DFT results

Task: estimate the HSE result for a S-on-N substitution (S_N) in wurtzite gallium nitride [P6_3mc] (in the q = +1 charge state).
Answer: d(S–Ga) for the 3 closest Ga atoms 2.23 Å, k_stretch(S–Ga) for the 3 nearest Ga atoms 8.5 eV/Å², interatomic distance r(S–Ga) to the 4th closest Ga atom 2.27 Å and k_stretch(S–Ga) for the 4th nearest Ga 7.1 eV/Å²